First-principles data

According to HSE06@PBE, an ultrathin sheet of monoclinic HfSe6Zr2 in C2/m (1 layer) has an ionization energy of 5.92 eV.
At the GGA-PBEsol level, the (010) face of orthorhombic InN3ScY in Imm2 (9.4 Å film) shows an electron affinity of 2.73 eV.
According to GGA-PBE, the (11-20) face of InN (8.8 Å film) (remark: doubtful: it includes the strain energy of another functional's geometry) has a surface energy of 1.30 J/m2.
According to r²SCAN, an In-on-Nb substitution in trigonal NbS4Sn in P3m1 (1 in 4) has a density of states within about 0.4 eV of the Fermi level of 0.232 states/eV per atom.
According to GGA-PBEsol, a thin (001)-oriented layer of CV (about 8 Å thick, with W for the outermost V) has a theoretical band gap of 0.00 eV.
At the TPSS level, the (001) face of orthorhombic Mg6SiSn2 in Immm (21.0 Å film) (remark: doubtful: the gap is so narrow that the bands may be crossed or inverted) shows a theoretical band gap of 0.05 eV.
At the MS2 level, rhombohedral ordered AlP0.5As0.5 in R3m (remark: doubtful: it includes the strain energy of another functional's geometry) shows an energy of formation of -0.67 eV/atom.
According to PBEsol+U, tetragonal BaO4RuSr in I4mm has a theoretical band gap of 0.00 eV.
According to r²SCAN, monoclinic CHf3N3Ti in Cm has a density of states within about 0.4 eV of the Fermi level of 0.291 states/eV per atom.
At the LDA level, the neutral Sb vacancy in orthorhombic AlInPSb in Pmm2 (32-atom cell, from the pure elements) (remark: doubtful: it includes the strain energy of another functional's geometry) shows a defect formation energy of 2.60 eV.
According to LDA, the (100) face of orthorhombic Ga2S2Se in Imm2 (5.6 Å film) (remark: doubtful: it includes the strain energy of another functional's geometry) has a surface energy of 0.58 J/m2.
According to GGA-PBEsol, the (10-10) face of trigonal AuCuSn2 in P-3m1 (7.3 Å film) has a surface energy of 0.86 J/m2.